Simulation summary

Crystal & Case & Method & Remark & Result \\
\hline
an antiparallel bilayer of GaSe-type AlSe on ZrS2 in AbC CbbC stacking & sites lettered from the bottom, anions in capitals, strained to a common lattice & r2SCAN+rVV10 & not checked against measurements & energy relative to AbC AccA stacking 66.24 meV per unit cell; interlayer spacing between the facing atomic planes 3.733 Å; electrostatic potential step (vacuum above minus below) 155.1 mV \\
bilayer of GaSe-type GaInS2 (S-Ga-In-S from the bottom) on SnSe2 in AbC BaaB stacking & sites labeled bottom to top, uppercase for anions and lowercase for cations, strained to the same lattice parameter & DFT-LDA & not checked against measurements & energy relative to AbC AccA stacking 2.21 meV per unit cell; interlayer spacing between the facing atomic planes 2.912 Å; electrostatic potential step (vacuum above minus below) -358.5 mV; interlayer shear mode of rigid layers 16.2 cm-1; interlayer breathing mode of rigid layers 26.6 cm-1 \\
bilayer of GaSe-type GaInS2 (S-Ga-In-S from the bottom) on SnS2 midway between AbC AccA and AbC BaaB stacking & sites labeled bottom to top, uppercase for anions and lowercase for cations, strained to the same lattice parameter & DFT-LDA & not checked against measurements & energy relative to AbC AccA stacking 19.25 meV per unit cell; interlayer spacing between the facing atomic planes 3.033 Å; electrostatic potential step (vacuum above minus below) -350.1 mV \\
bilayer of GaSe-type GaInSe2 (Se-Ga-In-Se from the bottom) on ZrSe2 midway between AbC AccA and AbC BaaB stacking & sites labeled bottom to top, uppercase for anions and lowercase for cations, strained to the same lattice parameter & optB86b-vdW & not checked against measurements; sensitive to the choice of valence shells & energy relative to AbC AccA stacking 21.92 meV per unit cell; interlayer spacing between the facing atomic planes 3.219 Å \\
bilayer of GaSe-type GaInSe2 (Se-In-Ga-Se from the bottom) on SnSe2 in AbC BaaB stacking & sites labeled bottom to top, uppercase for anions and lowercase for cations, strained to the same lattice parameter & DFT-LDA & not checked against measurements & energy relative to AbC AccA stacking 16.28 meV per unit cell; interlayer spacing between the facing atomic planes 2.928 Å; electrostatic potential step (vacuum above minus below) 268.3 mV; interlayer shear mode of rigid layers 13.9 cm-1; interlayer breathing mode of rigid layers 25.2 cm-1 \\